Ir on the Si site (Ir_Si) in titanium disilicide (Fddd) (rich limits set by the pure elements or spontaneous vacancies, ignoring other compounds) was studied in PBEsol on r2SCAN geometries (remark: not checked against measurements), where its heat of solution of bulk iridium at the Ti-rich limit equals 0.16 eV and its heat of solution of bulk iridium at the Si-rich limit equals 1.16 eV.
A vacant Si site (Va_Si) in sinoite (disilicon dinitride oxide) (in its lowest form at each charge) was studied in DD-r2SCAN (remark: a doubtful state; the supercell may bias an open shell's anisotropy; not checked against measurements), where its strain derivative of the defect formation energy, dE_f/dε, for biaxial tension in the (001) plane, q = +1, E_F at the VBM equals 384 meV/% and its linear coefficient of E_f(ε) for uniaxial stress in the [100] direction, ε > 0 in tension, charge state +1, ε_F at the VBM equals 36 meV/%.
An O atom (in C4H10GaO3; bonded to C and O) of the adsorbed product of the step O-GaEt2* + O3 → O-GaEt(CH2CH2-OOOH)* (earlier: GaEt3 binds at O-H and loses Et as C2H6) on silanol-terminated SiO2 (α-cristobalite, (101) face) with 4.9 single ≡Si–OH sites per nm² (coverage 0.61 per nm²) was studied in PBEsol ΔSCF on r2SCAN+rVV10 geometries (remark: its lab check passed, but had no case like this; the product may have lower forms; less sure, as electrons probably drifted into a level that the hole pulls down), where its BE(O 1s) relative to E_vac of the surface prior to adsorption (single-line experimental calibration) equals 538.79 eV and its O 1s CLS relative to the substrate component equals 0.84 eV.
Within transition-state theory with Eckart tunneling on ωB97M-V//ωB97X-D3(BJ), the gas-phase ligand exchange Ni(acac)2 + Al(CH3)3 → Ni(acac)(CH3) + Al(acac)(CH3)2 (acac: acetylacetonate) (remark: not checked against measurements; a ground state's spin is unsure; overstated, as the saddle lies below the reactants) is found to have a log10 P_rxn (per collision, T = 100 °C, high-pressure limit) of -0.7, a log10 P_rxn (per collision, T = 200 °C, high-pressure limit) of -2.1, a log10 P_rxn (per collision, T = 300 °C, high-pressure limit) of -2.9 and a log10 P_rxn (per collision, T = 400 °C, high-pressure limit) of -3.5.
H_O in a-GaSnO (Ga:Sn = 1:1) (mean over sites) was studied in HSE06 (relaxed in HSE06) + transition-state theory with r2SCAN prefactors (remark: a learned potential made the glass; not checked against measurements), where its log10 of the rate in Hz at 100 °C for the lowest-barrier hop that takes H off a metal and into a hydroxyl, charge +1 equals -0.9, its log10 of the rate in Hz at 250 °C for the lowest-barrier hop that takes H off a metal and into a hydroxyl, charge +1 equals 2.9 and its log10 of the rate in Hz at 400 °C for the lowest-barrier hop that takes H off a metal and into a hydroxyl, charge +1 equals 5.2.
an intermediate minimum on the potential energy surface for the gas-phase ligand exchange ReF6 + BCl3 → ReClF5 + BCl2F (doublet, with both the old and the new bonds) was studied in ωB97X-D3(BJ), where its S_rel (298 K, 1 bar, separated reactants as zero) equals -165.9 J/(mol K), its Hirshfeld fragment charge (first reactant) equals 0.04 e and its total spin population on the atoms of the first reactant equals 0.99.
Within rev-vdW-DF2 on r2SCAN+rVV10 geometries, one N2 molecule in vitreous Na2Si2O5 (at one cell's bottleneck, in a ring of 2 Na, 3 Si and 5 O atoms, centred 1.27 Å from the nearest atom of the undisturbed glass, closest contact N to Na 2.46 Å) (remark: not checked against measurements; a learned potential made the glass; bonds of the glass change; a lower path may be missing) is found to have an E_TS − E_gas for permeation (TS: highest point of the easiest path through the glass, gas: free-gas reference state) of 1.53 eV and a diffusion activation energy E_D (maximum along the most favourable pathway through the glass, measured from the most stable site) of 1.12 eV.
Within LAK on r2SCAN geometries, a Ga atom (bonded to 5 O; 3.60 Å from the defect) at an O vacancy (charge 0; the missing O was bonded to 2 In and 1 Zn; nearest metals In at 2.0 Å, Zn at 2.3 Å, In at 2.6 Å, Zn at 2.6 Å and In at 3.0 Å) in amorphous In-Ga-Zn oxide (In:Ga:Zn = 2:1:3) (remark: such values missed their lab check; a learned potential made the glass; it may ionize in a larger cell) is found to have a nuclear quadrupole coupling constant C_Q of ⁷¹Ga of -12.3 MHz.
A defect pair of Cl on the O site and Be on the Ga site (Cl_O–Be_Ga) in monoclinic gallium oxide (charge +1, spin 1/2, on the Ga site with 4 O at a mean 1.84 Å and the O site with 3 Ga at a mean 1.91 Å, about C1 symmetry, nucleus: Ga with 4 O at 1.82 to 1.88 Å, 3.27 Å from the atom with the most spin) was studied in PBEsol on HSE06 geometries, where its ⁶⁹Ga quadrupole coupling constant equals 23.0 MHz and its spin density integrated over the atom's Voronoi cell equals -0.001 electrons.
A Zn atom (bonded to 4 O; 3.65 Å from the defect) at an O vacancy holding one H (charge -1; as H on metal; the missing O was bonded to 4 Zn; nearest metals Zn at 1.6 Å, Zn at 1.8 Å, Zn at 2.1 Å, Zn at 2.3 Å and Zn at 3.1 Å) in amorphous GaZnO_x (Ga/Zn = 1/5) was studied in DFT-r2SCAN (remark: such values missed their lab check; a learned potential made the glass; it may ionize in a larger cell; metals trap two of the electrons, and in HSE06 such forms are almost never as stable as charge +1), where its electric quadrupole interaction constant C_Q(⁶⁷Zn) equals 13.5 MHz and its electric field gradient asymmetry parameter equals 0.86.
Within harmonic transition-state theory on r2SCAN+rVV10//rev-vdW-DF2, the reaction HCOOH* + F* → HCOO* + HF* on Mo(321) precovered with 10.8 F per nm² (1.11 nm² cell) (remark: the same calculation in rev-vdW-DF2 missed its lab check on clean surfaces' barriers) is found to have a log10 of the forward rate constant in s⁻¹ at 200 °C, per site at unit coverages of 5.7, a log10 of the forward rate constant in s⁻¹ at 300 °C, per site at unit coverages of 6.8, a log10 of the forward rate constant in s⁻¹ at 400 °C, per site at unit coverages of 7.5 and a log10(k_rev/s⁻¹) at 300 °C, per site at unit coverages of 7.4.
Within DFT-PBEsol, antipolar Pbca-Hf0.5Zr0.5O2 with 3.12% of the host cations replaced by barium and 1.56% of the oxygen sites left vacant to compensate (clamped to the polar phase's (111) plane at -3% biaxial strain, in its own lowest orientation, one quasi-random Zr16Hf15BaO63 cell) (remark: not checked against measurements) is found to have a short lattice constant of the pseudocubic cell of 4.967 Å, a pseudocubic lattice parameter b_pc, with a_pc ≤ b_pc ≤ c_pc of 5.046 Å and a largest of the three pseudocubic cell lengths of 5.194 Å.
one He atom on free-standing monolayer 1H-WSe2 with one Se vacancy in the upper face was studied in transition-state theory on rev-vdW-DF2 on r2SCAN+rVV10 geometries (remark: not checked against measurements; rough, by a factor of ten or more; no tunnelling), where its log10 of the crossing frequency in s⁻¹ through a single pore from the gas at 1 bar, 25 °C equals -78.3 and its log10 of the crossing frequency in s⁻¹ through a single pore from the gas at 1 bar, 400 °C equals -31.0.
an excess Zr atom in non-crystalline HfO2 (charge +3, mean over cells' lowest sites) was studied in DFT-r2SCAN (remark: a learned potential made the glass; charge or spin leaves the guest in some cells), where its Q_B(Zr) equals 2.50 e and its total magnetization equals 1 Bohr magnetons.
Within LAK on r2SCAN geometries, an O atom (neighbours Ga at 1.88 Å (which has 3 O), Zn at 1.93 Å (4 O), Zn at 1.95 Å (4 O), In at 2.29 Å (6 O); 2.81 Å from the defect) at an O vacancy holding two H (charge 0; as two H on metals; the missing O was bonded to 1 In and 2 Ga; nearest metals Ga at 2.1 Å, In at 2.1 Å, Ga at 2.4 Å, Ga at 3.2 Å and In at 3.7 Å) in amorphous 3:2:1 indium-gallium-zinc oxide (remark: such values missed their lab check; a learned potential made the glass) is found to have an oxygen-17 quadrupolar coupling C_Q of -1.21 MHz and an electric field gradient asymmetry parameter of 0.36.
Within DFT-HSE06, Fe on Mo's site beside a vacancy of Se in free-standing monolayer 2H-MoSe2 (remark: a charge is only barely stable; such values missed their lab check) is found to have a (2−/1−) CTL above the VBM of 1.92 eV, a (2−/1−) CTL below the CBM of 0.05 eV and an absolute (-1/-2) transition level (vacuum level = 0) of -3.80 eV.